| Crystal | System | Theory | Result |
|---|---|---|---|
| α-cristobalite SiO2(101) with an F coverage of 4.9 nm⁻² | ligand transfer F* + Sn(CH3)4 → CH3* + SnF(CH3)3, which hands CH3 to a top Si atom (originally bonded to 3 O and 1 F), 1.63 nm² surface cell | r²SCAN+rVV10 | C-Si distance at the transition state (a bond that the reaction forms) 2.05 Å; Sn-F distance at the transition state (a bond that the reaction forms) 2.41 Å; Sn-C distance at the transition state (a bond that the reaction breaks) 2.49 Å; F-Si distance at the transition state (a bond that the reaction breaks) 1.67 Å; lower bound on the transition state's imaginary frequency 84 cm-1 |
| unpassivated Si(100) with a p(2×2) buckled-dimer reconstruction | reaction AlMe2* → AlMe* + Me* (further dissociation; following AlMe3 → AlMe2* + Me*; the grafted Al is bonded to two Si of the surface), 1.18 nm² supercell | r²SCAN+rVV10 | C-Si distance at the transition state (a bond that the reaction forms) 2.32 Å; Al-C distance at the transition state (a bond that the reaction breaks) 2.11 Å; lower bound on the transition state's imaginary frequency 286 cm-1 |